Computed values

Within HSE06 hybrid DFT, an N dangling bond (backed by three Al) near the interface of Al2O3 on Al0.25Ga0.75N(0001) (1.3 Å deep in Al0.25Ga0.75N, interface 2, N-face (000-1) Al0.25Ga0.75N/Al2O3) (remark: one site in one model; this method failed its lab check on Si and SiC) is found to have a vertical level above valence band of Al0.25Ga0.75N (charge 0 to -1) of 2.43 eV, a relaxation energy after the vertical transition (charge 0 to -1) of 0.92 eV, a vertical level above valence band of Al0.25Ga0.75N (charge -1 to 0) of 0.64 eV, a relaxation energy after the vertical transition (charge -1 to 0) of 0.86 eV and a mass-weighted displacement ΔQ between the charge states (0/-1) of 1.4 amu^½ Å.
Within HSE06 hybrid DFT, interstitial H near the interface of Si3N4 on the polar faces of Al0.25Ga0.75N (5.8 Å into the Al0.25Ga0.75N from interface 2, the N face, (000-1), of Al0.25Ga0.75N against Si3N4, bonded to 1 N at charge +1, bonded to 3 Al at charge -1) (remark: one site in one model; one charge is only metastable; the H stays a proton, with its electrons on the stack's own atoms; this method missed its lab check; includes rebonding) is found to have a vertical level above valence band of Al0.25Ga0.75N (charge 0 to +1) of 2.67 eV, a relaxation energy after the vertical transition (charge 0 to +1) of 1.99 eV and a mass-weighted displacement ΔQ between the charge states (+1/0) of 5.2 amu^½ Å.